DFT results

monoclinic Ba(O₂)F [Cm]; r2SCAN meta-GGA; elastic constant C44 3.1 GPa; elastic constant C55 9.9 GPa; elastic constant C66 11.0 GPa; elastic constant C15 -4.3 GPa; elastic constant C25 11.1 GPa; elastic constant C35 -1.2 GPa
orthorhombic AlZr₆N₄ [Cmcm]; r2SCAN meta-GGA; elastic constant C11 318 GPa; elastic constant C12 125 GPa; elastic constant C13 120 GPa; elastic constant C22 315 GPa; elastic constant C23 128 GPa; elastic constant C33 319 GPa
orthorhombic YNiSn [Pnma]; r2SCAN meta-GGA; elastic constant C11 156 GPa; elastic constant C12 45.3 GPa; elastic constant C13 63.3 GPa; elastic constant C22 162 GPa; elastic constant C23 96.8 GPa; elastic constant C33 152 GPa
orthorhombic WNi₃ [Pmmn]; r2SCAN meta-GGA; elastic constant C44 110 GPa; elastic constant C55 80.3 GPa; elastic constant C66 70.9 GPa
monoclinic YbTaO₄ [C2/c]; r2SCAN meta-GGA; elastic constant C46 -6.3 GPa
hexagonal La₃AgSiS₇ [P6₃]; r2SCAN meta-GGA; elastic constant C11 109 GPa; elastic constant C12 38.1 GPa; elastic constant C13 47.1 GPa; elastic constant C33 117 GPa; elastic constant C44 33.3 GPa
monoclinic TcBr₂ [C2/m]; r²SCAN+rVV10; elastic constant C44 4.2 GPa; elastic constant C55 7.6 GPa; elastic constant C66 14.2 GPa; elastic constant C15 -0.8 GPa; elastic constant C25 3.1 GPa; elastic constant C35 0.9 GPa
FeIn2TeSe3 [P1]; r²SCAN+rVV10; elastic constant C45 -0.7 GPa; elastic constant C46 0.5 GPa; elastic constant C56 0.5 GPa
rhombohedral WMoF₆ [R3̄]; r²SCAN+U; elastic constant C15 -3.3 GPa
triclinic Cu₉O₂(PO₄)₄(OH)₂ [P1̄]; r2SCAN meta-GGA; elastic constant C45 2.2 GPa; elastic constant C46 -3.5 GPa; elastic constant C56 -18.7 GPa
monoclinic Li₄ScOsO₆ [C2]; r2SCAN meta-GGA; elastic constant C46 -23.5 GPa
rhombohedral YI₃ [R3̄]; r²SCAN+rVV10; elastic constant C15 -1.4 GPa
monoclinic La₂MnTiO₆ [P2₁/c]; r²SCAN+U; elastic constant C46 1.1 GPa
tetragonal Zr₄GaAl [P4/mcc]; r2SCAN meta-GGA; elastic constant C11 149 GPa; elastic constant C12 85.6 GPa; elastic constant C13 82.7 GPa; elastic constant C33 178 GPa; elastic constant C44 81.6 GPa; elastic constant C66 56.0 GPa
triclinic C₆H₉IS₃ [P1̄]; r²SCAN+rVV10; elastic constant C24 0.3 GPa; elastic constant C25 -1.2 GPa; elastic constant C26 0.4 GPa; elastic constant C34 4.5 GPa; elastic constant C35 0.0 GPa; elastic constant C36 -2.4 GPa
monoclinic La₁₃Gd₃O₂₄ [C2]; r2SCAN meta-GGA; elastic constant C44 53.7 GPa; elastic constant C55 36.0 GPa; elastic constant C66 50.5 GPa; elastic constant C15 -0.4 GPa; elastic constant C25 -0.2 GPa; elastic constant C35 -0.5 GPa